## trigonal SnSi2Ge3 (P3m1)
GGA-PBEsol results
enthalpy of formation: 0.07 eV atom⁻¹

## orthorhombic BaCl2 (Pnma)
GGA-PBEsol results
enthalpy of formation: -2.63 eV atom⁻¹
experiment: formation enthalpy = -205.6 kcal/mol (298 K)

## RuIrW2O10 (Cm)
GGA-PBE results
enthalpy of formation: -1.49 eV atom⁻¹

## orthorhombic SnZnMgO4 (Imma)
GGA-PBEsol results
enthalpy of formation: -1.90 eV atom⁻¹